Simulation summary

Formula; Space group; Case; Functional; Result
rhombohedral ordered In₀.₈Al₀.₂N; R3m, rhombohedral; uniaxial strain ε = -4.5% along [11̄00]; HISS; "calculated direct band gap 1.647 eV; total energy per atom referenced to zero strain 16.84 meV/atom; axial stress under uniaxial loading (tensile positive) -8.009 GPa"
cubic GaScF₆; Fm3̄m, cubic; -; DD-r2SCANH; calculated direct band gap 13.08 eV
monoclinic Sn₂PbCaTe₄; P2/m, monoclinic; -; GW (G0W0@HSE06); calculated direct band gap 0.833 eV
Sc6InN7; I4/mmm; -; DD-RSH-CAM; calculated direct band gap 1.290 eV